First-principles data

Sc4NS [C2/m, #12], (010) facet, 5.0 Å thick film / LDA / density of states within about 0.2 eV of the Fermi energy: 1.283 states/eV per atom
Ba2WInO6 (barium tungsten indium oxide) [Fm-3m, #225], Cs_{Ba} center, substituted fraction x = 1/8 / PBEsol / substitution energy: 1.43 eV
YScRhPt [P4mm], (110) surface, 4.7 Å film / HSE06 / calculated bandgap energy: 0.00 eV
HfTi2GeO8 [Cmmm] / HSE06 / median photon energy of the optical transitions: 8.427 eV
Ru6Al5P (ruthenium aluminum phosphide) [Immm, #71] / PBEsol (remark: without LO-TO splitting) / highest phonon wavenumber at q = 0 (without LO–TO splitting): 372 1/cm
NaCd4As3 (sodium cadmium arsenide) [R-3m, #166], Mg_{Cd} center (3-fold site), substituted fraction x = 1/16 / r2SCAN+SOC / density of states within about 0.4 eV of the Fermi energy: 0.046 states/eV per atom
ZnWN2 (zinc tungsten nitride) [P6_3/mmc, #194], (11-20) facet, 4.3 Å thick film / PBEsol / calculated bandgap energy: 0.00 eV
VMo3S3Te5 [P1, #1], Bi_{Mo} center (site 1 of 3), substituted fraction x = 1/6 / mBEEF / density of states within about 0.4 eV of the Fermi energy: 0.471 states/eV per atom
intermetallic YZr2Pd9 [P4/mmm, #123], neutral Zr_{Pd} center (site 1 of 4), pure-element reservoirs, 24-atom supercell / MS-PBEl / defect formation enthalpy ΔHf: 3.16 eV
intermetallic V3Mn [Fm-3m, #225], (110) facet, 8.2 Å thick film / BLYP / E_vac − EF: 3.80 eV
β-cristobalite-type GeO2 [I-42d] / HSE06 / median photon energy of the optical transitions: 12.94 eV
ordered BaMg1.5Zn0.5 [R-3m, #166], Cu_{Mg} center, substituted fraction x = 1/12 / HSE06 (remark: doubtful: it includes the strain energy of another functional's geometry) / substitution energy: 0.50 eV
intermetallic Hf2Ga2Al [Fdd2, #43], neutral Ga_{Al} center, 30-atom host supercell / r2SCAN+rVV10 / density of states within about 0.4 eV of the Fermi energy: 0.446 states/eV per atom
In2Ga2SSe3 [P3m1] / rVV10 / compression modulus: 30 GPa
β-SnLi, neutral v_{Sn} center (site 1 of 2), Li-rich limit, 24-atom supercell / SevenNet-l3i5 (machine-learned potential) / defect formation enthalpy ΔHf: -0.03 eV
Mg4PtPdGe2 (magnesium platinum palladium germanide) [P-6m2, #187] / r2SCAN+SOC (remark: doubtful: it includes the strain energy of another functional's geometry) / ΔEf: -0.51 eV/atom